crystal & theory & remark & nearest-neighbour distance to Cr at the preferred adsorption site [angstrom] & adatom z coordinate at its ground-state site, with the clean surface's topmost atom at z = 0 [angstrom] & q$_{Bader}$ at the most stable adsorption site [e] & abs(μ$_{spin}$) on the adatom (Hirshfeld, lowest site) [μB] \\
\hline
isolated Ru adatom on W(110) with 25% Cr in the top layer & PBEsol & the added element's arrangement is assumed & 2.19 & 1.62 & -0.60 & 0.00 \\